DFT results

crystal  symmetry  functional  result
Ba2Pd4Zn3Sn  P-4m2  DFT (r2SCAN)  ε<sub>2</sub>^inter(0.5 eV) 65; ε<sub>2</sub>^inter(0.75 eV) 47; ε<sub>2</sub>^inter(1 eV) 36; ε<sub>2</sub>^inter(1.25 eV) 23; ε<sub>2</sub>^inter(1.5 eV) 21; ε<sub>2</sub>^inter(2 eV) 12
LaCu<sub>2</sub>AlGe  P4/nmm, tetragonal  DFT (r2SCAN)  ε<sub>2</sub>^inter(3 eV) 12; ε<sub>2</sub>^inter(5 eV) 9.6
La<sub>3</sub>In<sub>2</sub>Ga  P-3m1, trigonal  DFT (r2SCAN)  ε<sub>2</sub>^inter(3 eV) 9.9; ε<sub>2</sub>^inter(5 eV) 6.0
LaMgAgAl  F-43m, cubic  DFT (r2SCAN)  ε<sub>2</sub>^inter(3 eV) 12; ε<sub>2</sub>^inter(5 eV) 6.2
Hf<sub>2</sub>NiPd<sub>3</sub>  P4mm, tetragonal  DFT (r2SCAN)  ε<sub>2</sub>^inter(3 eV) 13; ε<sub>2</sub>^inter(5 eV) 12
Y<sub>2</sub>Sc<sub>4</sub>Ge<sub>3</sub>O<sub>2</sub>  I4/mmm, tetragonal  DFT (r2SCAN)  ε<sub>2</sub>^inter(3 eV) 10; ε<sub>2</sub>^inter(5 eV) 8.4
TiV<sub>4</sub>Ga  Cmmm, orthorhombic  DFT (r2SCAN)  ε<sub>2</sub>^inter(0.5 eV) 30; ε<sub>2</sub>^inter(0.75 eV) 57; ε<sub>2</sub>^inter(1 eV) 55; ε<sub>2</sub>^inter(1.25 eV) 40; ε<sub>2</sub>^inter(1.5 eV) 36; ε<sub>2</sub>^inter(2 eV) 20
ZrPt  Pnma, orthorhombic  DFT (r2SCAN)  ε<sub>2</sub>^inter(3 eV) 12; ε<sub>2</sub>^inter(5 eV) 11
U<sub>2</sub>Ru<sub>2</sub>Sn  P4/mbm, tetragonal  DFT (r2SCAN)  ε<sub>2</sub>^inter(3 eV) 21; ε<sub>2</sub>^inter(5 eV) 13
NiPd<sub>4</sub>Al<sub>5</sub>  P4/mmm, tetragonal  DFT (r2SCAN)  ε<sub>2</sub>^inter(0.5 eV) 18; ε<sub>2</sub>^inter(0.75 eV) 4.4; ε<sub>2</sub>^inter(1 eV) 2.4; ε<sub>2</sub>^inter(1.25 eV) 1.9; ε<sub>2</sub>^inter(1.5 eV) 1.4; ε<sub>2</sub>^inter(2 eV) 2.7
CaPt  P6<sub>3</sub>/mmc, hexagonal  DFT (r2SCAN)  ε<sub>2</sub>^inter(3 eV) 8.8; ε<sub>2</sub>^inter(5 eV) 8.5
Y<sub>4</sub>AgGa<sub>3</sub>  P4/mmm, tetragonal  DFT (r2SCAN)  ε<sub>2</sub>^inter(3 eV) 14; ε<sub>2</sub>^inter(5 eV) 5.6
Ce<sub>2</sub>IrIn<sub>8</sub>  P4/mmm, tetragonal  DFT (r2SCAN)  ε<sub>2</sub>^inter(0.5 eV) 67; ε<sub>2</sub>^inter(0.75 eV) 46; ε<sub>2</sub>^inter(1 eV) 42; ε<sub>2</sub>^inter(1.25 eV) 36; ε<sub>2</sub>^inter(1.5 eV) 29; ε<sub>2</sub>^inter(2 eV) 21
Y<sub>8</sub>As<sub>4</sub>PS<sub>3</sub>  R-3m, rhombohedral  DFT (r2SCAN)  ε<sub>2</sub>^inter(3 eV) 7.2; ε<sub>2</sub>^inter(5 eV) 8.0
PdAg12Au3  P4/mmm  DFT (r2SCAN)  ε<sub>2</sub>^inter(3 eV) 4.1; ε<sub>2</sub>^inter(5 eV) 4.3
Tm<sub>5</sub>S<sub>7</sub>  C2/m, monoclinic  DFT (r2SCAN)  ε<sub>2</sub>^inter(0.5 eV) 1.4; ε<sub>2</sub>^inter(0.75 eV) 3.7; ε<sub>2</sub>^inter(1 eV) 4.3; ε<sub>2</sub>^inter(1.25 eV) 3.2; ε<sub>2</sub>^inter(1.5 eV) 3.0; ε<sub>2</sub>^inter(2 eV) 1.4